Simulation summary

## Al(CH3)Cl* → Al(CH3)* + Cl* on the Al-terminated NiAl(100) surface
optB88-vdW//rev-vdW-DF2 results
remark: the same calculation in rev-vdW-DF2 missed its lab check
activation energy from the adsorbed reactant: 0.09 eV

## the reaction N2H4* → 2 NH2* on Rh(211) precovered with 1.7 (Cp) per nm², 1.78 nm² cell
RPBE//rev-vdW-DF2 results
remark: the search may have missed a lower arrangement of the layer
activation energy from the adsorbed reactant: 0.26 eV
reverse activation energy relative to the separately adsorbed products: 2.54 eV

## bond scission of adsorbed CH3C(N)NCH2O that gives CH3C(N)NCH2* and O* on copper (111)
optB88-vdW//rev-vdW-DF2 results
remark: the same calculation in rev-vdW-DF2 missed its lab check
activation energy from the adsorbed reactant: 0.61 eV

## the reaction SiH4* → SiH3* + H* on Ir(211) precovered with 1.6 hfac per nm², 1.82 nm² cell, hfac: hexafluoroacetylacetonate
optB88-vdW//rev-vdW-DF2 results
remark: the same calculation in rev-vdW-DF2 missed its lab check on clean surfaces' barriers; it may split as it lands; the saddle is mainly another motion than the bond's breaking; a reactant or product has no intact minimum
activation energy from the adsorbed reactant: 0.27 eV

## the reaction (CH3)3CNH2* → CH3C(CH2)(CH3)NH2* + H* on Ru(0001) precovered with 7.9 NH per nm², 1.02 nm² cell
r2SCAN+rVV10//rev-vdW-DF2 results
remark: the same calculation in rev-vdW-DF2 missed its lab check on clean surfaces' barriers; the layer rearranges into a higher form than its reference, and a lower one may exist
activation energy from the adsorbed reactant: 0.79 eV

## dissociation of adsorbed CH3CNCH2 into adsorbed CH3CN and CH2 on Ni/Si-terminated NiSi(010) (lattice parameters b < a < c)
RPBE//rev-vdW-DF2 results
activation energy from the adsorbed reactant: 1.01 eV

## surface reaction MoO2Br2_ads → MoOBr2_ads + O_ads on Mo(110) with 23.2 × 10¹⁴ cm⁻² of preadsorbed B, periodic surface cell of 1.12 square nanometres
rev-vdW-DF2 results
remark: this method missed its lab check on clean surfaces' barriers; a ligand has nearly left the adsorbed molecule
activation energy from the adsorbed reactant: 0.30 eV

## reaction Al(CH3CH(CH2)CH3)2(hfac)* → Al(CH3CH(CH2)CH3)2* + hfac* on Al/Cu-terminated η2-CuAl(001) (axes b < c < a), hfac: hexafluoroacetylacetonate
RPBE//rev-vdW-DF2 results
remark: only an estimate, as no saddle converged
activation energy from the adsorbed reactant: 1.33 eV
energy of the activated complex relative to the reactant in the gas phase: 0.77 eV

## reaction AlH3(N(CH3)3)* → AlH3* + N(CH3)3* on Al-terminated Al3Ta(110) precovered with 17.9 Ta per nm², periodic surface cell of 1.4 square nanometres
rev-vdW-DF2 results
remark: this method missed its lab check on clean surfaces' barriers; a bond is so stretched that an adsorbate may be little more than its pieces; an adsorbed state may be short-lived; it may split as it lands; further bonds break past the saddle
activation energy from the adsorbed reactant: 0.90 eV

## elementary step Co(CH3CH(CH3)NCHCNCH(CH3)CH3)(ads) → Co(ads) + CH3CH(CH3)NCHCNCH(CH3)CH3(ads) on the mixed Co/Si-terminated CoSi2(110) surface
r2SCAN+rVV10//rev-vdW-DF2 results
remark: the same calculation in rev-vdW-DF2 missed its lab check; an earlier saddle may be higher
activation energy from the adsorbed reactant: 0.20 eV

## SiHBr* → SiH* + Br* on the Si-terminated Mo5Si3(110) surface
rev-vdW-DF2 results
remark: this method missed its lab check
activation energy from the adsorbed reactant: 0.52 eV

## the reaction Al(CH3)3Cl* → Al(CH3)2Cl* + CH3* on Ni(111)
rev-vdW-DF2 results
remark: this method missed its lab check; a bond is so stretched that an adsorbate may be little more than its pieces; only an estimate, as no saddle converged
activation energy from the adsorbed reactant: 0.05 eV